crystal, symmetry, system, functional, remark, formation energy [eV]
Ta2YLaO8, C2, "neutral interstitial Cu atom (Cu_{i}), 24-atom simulation cell, with respect to the elemental phases", GGA-PBE, -, 4.25
NiAs-type AlAs, P63/mmc, "neutral Al vacancy, 72-atom cell, As-rich", GGA-PBEsol, -, 1.18
Al10MoNb, R-3, "neutral Mo antisite on the Nb site (MoNb), 48-atom simulation cell, with respect to the elemental phases", r2SCAN meta-GGA, -, 0.03
ordered Mg0.5Zn0.5O, R-3m, "neutral O vacancy (VO), 28-atom simulation cell, with respect to the elemental phases", r2SCAN+D4, doubtful: it includes the strain energy of another functional's geometry, 5.83
Ta3BaO6, Cm, "neutral O vacancy (VO), 30-atom simulation cell, with respect to the elemental phases", GGA-PBEsol, -, 5.45
AlGaPSb, Pmm2, "neutral Sb antisite on the Ga site (SbGa), 32-atom simulation cell, with respect to the elemental phases", GGA-PBE, doubtful: it includes the strain energy of another functional's geometry, 1.90
ordered Ge0.2Si0.8C, P3m1, "neutral C vacancy (VC) (site 1 of 5), 40-atom simulation cell, with respect to the elemental phases", GGA-PBEsol, -, 4.03
CuAu-ordered In0.5Ga0.5Sb, P-4m2, "neutral In antisite on the Ga site (InGa), 32-atom simulation cell, with respect to the elemental phases", PET-OMAD-S (machine-learned potential), -, 0.07